Calculated properties

crystal & system & method & remark & result \\
\hline
a-SiO2 slab with 4.1 surface OH per nm² & tetrakis(ethylmethylamido)hafnium adsorbed on a full inhibitor layer of bis(dimethylamino)dimethylsilane (bound by SiMe2(NMe2)2 + H* → SiC4H12N* + C2H7N; 2.1 per nm²), less one molecule per cell,, 1.45 nm² supercell & transition-state theory on optB88-vdW//r2SCAN+rVV10 & not checked against measurements; one patch of a glass that a learned potential made; the reference layer relaxed to a lower form; the slab has a lower form; with estimated vibrations & activation energy for molecular desorption from the Arrhenius equation at 250 °C 1.18 eV; log10 k_des (k_des in s⁻¹) for desorption of the intact molecule at 150 °C 6.4; log10 k_des (k_des in s⁻¹) for desorption of the intact molecule at 250 °C 9.1; log10 k_des (k_des in s⁻¹) for desorption of the intact molecule at 350 °C 10.9 \\
amorphous Si3N4, surface groups: 4.3 NH2/nm² + 4.3 NH/nm² & HfCl4 adsorbed on a full inhibitor layer of butyltrihydroxysilane (bound by Si(nBu)(OH)3 + NH2* → SiC4H11O3* + NH3; 3.4 per nm²), less one molecule per cell,, 1.16 nm² supercell & transition-state theory on rev-vdW-DF2//r2SCAN+rVV10 & not checked against measurements; one patch of a glass that a learned potential made; the reference layer relaxed to a lower form; the slab has a lower form; with estimated vibrations & activation energy for molecular desorption from the Arrhenius equation at 250 °C 1.48 eV; log10 k_des (k_des in s⁻¹) for desorption of the intact molecule at 150 °C 1.2; log10 k_des (k_des in s⁻¹) for desorption of the intact molecule at 250 °C 4.6; log10 k_des (k_des in s⁻¹) for desorption of the intact molecule at 350 °C 6.9 \\
clean tungsten (110) surface & dicarbonyl(methylcyclopentadienyl)(nitrosyl)molybdenum adsorbed on a full inhibitor layer of aniline (bound by aniline → C6H6N* + ½ H2; 2.0 per nm²), less one molecule per cell,, 1.48 nm² supercell & transition-state theory on r2SCAN+rVV10 & not checked against measurements; the adsorbed molecule has taken so much charge that it has all but reacted; with estimated vibrations & activation energy for molecular desorption from the Arrhenius equation at 250 °C 6.26 eV; log10 of the frequency factor for molecular desorption in s⁻¹ at 250 °C 22.1; log10 k_des (k_des in s⁻¹) for desorption of the intact molecule at 150 °C -52.5; log10 k_des (k_des in s⁻¹) for desorption of the intact molecule at 250 °C -38.2; log10 k_des (k_des in s⁻¹) for desorption of the intact molecule at 350 °C -28.6 \\
a-Al2O3 slab with 7.2 surface OH per nm² & WCl5 adsorbed on a full inhibitor layer of aniline (bound by aniline + OH* → C6H6N* + H2O; 4.5 per nm²), less one molecule per cell,, 1.11 nm² supercell & transition-state theory on optB88-vdW//r2SCAN+rVV10 & not checked against measurements; one patch of a glass that a learned potential made; the slab has a lower form; with estimated vibrations & activation energy for molecular desorption from the Arrhenius equation at 400 °C 0.67 eV; log10 k_des (k_des in s⁻¹) for desorption of the intact molecule at 250 °C 10.2; log10 k_des (k_des in s⁻¹) for desorption of the intact molecule at 400 °C 11.7; log10 k_des (k_des in s⁻¹) for desorption of the intact molecule at 550 °C 12.6 \\
bare Ru(0001) & RuO4 adsorbed on a full inhibitor layer of 2,2,6,6-tetramethyl-3,5-heptanedione (enol) (bound by Hthd → C11H19O2* + ½ H2; 1.9 per nm²), 1.57 nm² cell & transition-state theory on optB88-vdW//r2SCAN+rVV10 & not checked against measurements; the adsorbed precursor is ionized, so this holds only at about one per cell; with estimated vibrations & activation energy for molecular desorption from the Arrhenius equation at 250 °C 1.00 eV; log10 k_des (k_des in s⁻¹) for desorption of the intact molecule at 150 °C 3.4; log10 k_des (k_des in s⁻¹) for desorption of the intact molecule at 250 °C 5.7; log10 k_des (k_des in s⁻¹) for desorption of the intact molecule at 350 °C 7.3 \\
clean TiN(100) & MoO2Cl2 adsorbed on a full inhibitor layer of CF3COOH (bound by CF3COOH → C2O2F3* + ½ H2; 5.6 per nm²), less one molecule per cell,, 1.78 nm² supercell & transition-state theory on optB88-vdW//r2SCAN+rVV10 & not checked against measurements; with estimated vibrations & activation energy for molecular desorption from the Arrhenius equation at 400 °C 1.64 eV; log10 k_des (k_des in s⁻¹) for desorption of the intact molecule at 250 °C 3.2; log10 k_des (k_des in s⁻¹) for desorption of the intact molecule at 400 °C 6.8; log10 k_des (k_des in s⁻¹) for desorption of the intact molecule at 550 °C 9.0 \\
a-HfO2 slab with 6.7 surface OH per nm² & isopropoxodimethylaluminium adsorbed, 1.19 nm² supercell & transition-state theory on HSE06-D3(BJ)//r2SCAN+rVV10 & not checked against measurements; includes a rearrangement of the surface; one patch of a glass that a learned potential made & activation energy for molecular desorption from the Arrhenius equation at 250 °C 2.72 eV; log10 k_des (k_des in s⁻¹) for desorption of the intact molecule at 150 °C -11.6; log10 k_des (k_des in s⁻¹) for desorption of the intact molecule at 250 °C -5.4; log10 k_des (k_des in s⁻¹) for desorption of the intact molecule at 350 °C -1.2; log10 k_des (k_des in s⁻¹) for desorption of the intact molecule at 450 °C 1.9 \\
hydroxylated m-ZrO2(-111) with 4.5 bridging OH/nm² & aniline adsorbed, 1.33 nm² supercell & transition-state theory on r2SCAN+rVV10 & not checked against measurements; includes a rearrangement of the surface & activation energy for molecular desorption from the Arrhenius equation at 250 °C 1.49 eV; log10 of the frequency factor for molecular desorption in s⁻¹ at 250 °C 17.7; log10 k_des (k_des in s⁻¹) for desorption of the intact molecule at 150 °C -0.1; log10 k_des (k_des in s⁻¹) for desorption of the intact molecule at 250 °C 3.3; log10 k_des (k_des in s⁻¹) for desorption of the intact molecule at 350 °C 5.6; log10 k_des (k_des in s⁻¹) for desorption of the intact molecule at 450 °C 7.3 \\